1. amorphous SiO2 surface bearing 4.1 OH groups per nm², tetrakis(dimethylamido)hafnium adsorbed on a full inhibitor layer of tris(dimethylamino)(methyl)silane (bound by SiMe(NMe2)3 + H* → SiC5H15N2* + C2H7N; 1.4 per nm²), 1.45 nm² cell: transition-state theory on rev-vdW-DF2//r²SCAN+rVV10 (remark: not checked against measurements; one patch of a glass that a learned potential made; the slab has a lower form; with estimated vibrations) Arrhenius activation energy of molecular desorption at 250 °C 0.70 eV, log10 of the molecular desorption rate constant in s⁻¹ at 150 °C 10.7, log10 of the molecular desorption rate constant in s⁻¹ at 250 °C 12.3